DFT results

Q: What does HSE06 with spin-orbit coupling where it matters, over all directions give for Mg2SiO4 (space group Fd-3m, No. 227)?
A: The electron band mass is 0.41 m0.

Task: estimate the r2SCAN result for Nb5Ga2Sn (space group Fmmm, No. 69).
Answer: E_form -0.4 eV/atom

Task: estimate the r²SCANh result for Sr2AuSb (space group Fm-3m).
Answer: atomic volume 31 A^3/atom

Q: What does r2SCAN give for Nb4AlSb2 (space group I4/mcm, No. 140)?
A: The atomic volume is 20 A^3/atom.

Task: estimate the r2SCAN result for Ba2CaIrO6 (space group Fm-3m, No. 225).
Answer: E_form -2.4 eV/atom

Task: estimate the r²SCAN+rVV10 result for Mg2Ge2As3P (space group C2).
Answer: energy cost of the most favourable interchange of two atoms of different species 1.23 eV

Task: estimate the r2SCAN result for the Sc8CN3(01-12) surface (space group R-3m, No. 166).
Answer: surface formation energy 1.3 J m⁻²

Task: estimate the r2SCAN result for Nb3AlC2 (space group P63/mmc, No. 194).
Answer: area fraction of {0001} facets in the Wulff shape 16.5 %

Q: What does r2SCAN give for the YBO3(101) surface (space group Pnma, No. 62)?
A: The valence band maximum below the vacuum level is 6.4 eV.

Task: estimate the HSE06 result for Ag2MgSiTe4 (space group I-4).
Answer: E_form -0.4 eV/atom

Task: estimate the r²SCAN+U result for Ni2Te3O8 (space group C2/c, No. 15).
Answer: calculated minimum direct band gap 3.55 eV

Task: estimate the HSE06 result for Tm4Zr3O12 (space group P-1, No. 2) (remark: 4f levels left out).
Answer: calculated minimum direct band gap 6.05 eV

Q: What does r2SCAN give for the Be8Cd8Si16BiAs31(100) surface (space group P1, No. 1) (remark: may be polar)?
A: The surface formation energy is 0.8 J m⁻².

Q: What does r2SCAN give for the ordered Mg0.25Zn0.75O(120) surface (space group Pmc21, No. 26)?
A: The surface formation energy is 1.2 J m⁻².

Q: What does HSE06 give for ordered Ga0.5Al0.5As0.5P0.5 (space group R3m, No. 160)?
A: The E_form is -0.6 eV/atom.

Task: estimate the r²SCAN+rVV10 result for CaMoO4 (space group I41/amd).
Answer: magnetic moment per atom 0.0 μB/atom

Q: What does r2SCAN give for interstitial P in A15 Nb3Si (space group Pm-3n) (remark: with the framework broken)?
A: The single-atom phosphorus binding energy in the host is -0.67 eV.

Q: What does r2SCAN give for TmZr2Pd9 (space group P4/mmm, No. 123) (remark: 4f levels left out)?
A: The calculated E_g is 0.0 eV.

Q: What does the study of a defect (r²SCAN+rVV10, against HSE06's band edges) give for the Sb(Te) defect in ordered MgTe0.25Se0.5S0.25 (space group P-4m2, No. 115)?
A: The formation energy of the defect with the Fermi level at mid-gap, under growth conditions that favour it is 1.13 eV.

Task: estimate the r2SCAN result for interstitial Si in InGaN2 (space group Pmc21).
Answer: ΔV_rel(Si_i) 27.6 Å3 and change in total cell magnetisation on addition of one silicon atom 0.00 μB

Task: estimate the PBEsol result for the Zr4Pd2O(111) surface (space group Fd-3m, No. 227).
Answer: surface formation energy 1.9 J m⁻²

Task: estimate the RPBE result for the PrCoC2(010) surface (space group Cc, No. 9).
Answer: N adsorption energy (RPBE) -0.36 eV

Task: estimate the r2SCAN result for the orthorhombic SrNbO3(101) surface (remark: perhaps lowered by a distortion).
Answer: surface formation energy 1.4 J m⁻²

Q: What does r2SCAN give for Pd15PtBi4 (space group P4/mmm, No. 123)?
A: The atomic volume is 17 A^3/atom.

Task: estimate the r2SCAN result for W15RhB16 (space group C2, No. 5).
Answer: density 15.23 g/cc, signed distance to the hull of all other phases (positive above) 39 meV/atom, cohesive energy 7.34 eV/atom and DOS at the Fermi level 0.35 per eV per atom

Q: What does r2SCAN give for the V(O)^× defect in Zr3SnO8 (space group P2, No. 3) (O-rich growth conditions)?
A: The formation energy is 4.5 eV.

Q: What does r²SCAN, against HSE06's band edges give for the Co(Ga) defect in La3Ga5O12 (space group Ia-3d, No. 230)?
A: The depth of the donor charge transition level from the CBM is 3.28 eV, the acceptor level above the VBM is 2.74 eV and the deepest defect level measured from the nearest band edge is 2.03 eV.

Q: What does r²SCANh give for ordered Zr0.125Ti0.875O2 (space group P1, No. 1)?
A: The calculated E_g is 3.7 eV.

Q: What does r²SCAN+rVV10 give for the LiNbF6(01-12) surface (space group R-3, No. 148)?
A: The electron affinity E_ea calculated with a semilocal XC functional is 4.76 eV and the VBM depth below vacuum (semi-local functional) is 10.90 eV.

Q: What does QSGW with the vertex give for Ga4PbSb2Te (space group I-42m, No. 121)?
A: The quasiparticle band gap from QSGW including vertex corrections is 0.47 eV and the lowest direct QP bandgap (QSGW incl. vertex correction) is 0.47 eV.

Task: estimate the r2SCAN result for Rb6CdO4 (space group P63mc, No. 186).
Answer: clamped-ion permittivity ε_∞ computed with the r2SCAN functional 3.40

Task: estimate the HSE06 result for aeschynite-type CaTa2O6.
Answer: calculated minimum direct band gap 5.15 eV and calculated band gap with SOC 5.13 eV
Experimentally, CaTa2O6 (phase not stated) has a band gap of 4.0 eV.